When LiAgFeNi3O8 (R3m) is calculated with DFT-PBEsol, the net moment is 0.0 μB/atom.

We ran optB88-vdW on a bcc Fe(1 1 0) slab (Im-3m) (t_film = 16.0 Å) and found that its net moment is 2.3 μB/atom.

When B2 MnPd (Pm-3m) is calculated with DFT-r2SCAN (remark: not the ground state), the net moment is 2.3 μB/atom.

We ran DFT-PBEsol on the (110) surface of Ti2AgZn (P4/mmm) (6.0 Å film) and found that its net moment is 0.1 μB/atom.

When a FePd(10-10) slab (P6_3/mmc) (t_film = 9.3 Å) is calculated with DFT (LDA), the net moment is 1.6 μB/atom.

We ran DFT-PBEsol on the (11-20) surface of CoCu (P-6m2) (7.4 Å film) and found that its net moment is 0.8 μB/atom.

We ran r2SCAN+D3(BJ) on a two-dimensional crystal of tolbachite (CuCl2) (2-layer-thick film) and found that its net moment is 0.3 μB/atom.

We ran DFT-PBEsol on a corundum V2O3(0001) slab (t_film = 9.5 Å) and found that its net moment is 0.5 μB/atom.

When a D022 VPt3(1 0 0) slab (I4/mmm) (t_film = 5.8 Å) is calculated with DFT-PBEsol, the net moment is 0.3 μB/atom.

We ran DFT-r2SCAN on a RuIrCo3(1 1 0) slab (I4mm) (t_film = 3.7 Å) and found that its net moment is 1.3 μB/atom.

We ran DFT-PBEsol on the (0001) surface of Ce2O3 (P-3m1) (5.9 Å film) and found that its net moment is 0.4 μB/atom.

When a β-FeB(0 1 0) slab (t_film = 4.4 Å) is calculated with DFT-PBE, the net moment is 0.8 μB/atom.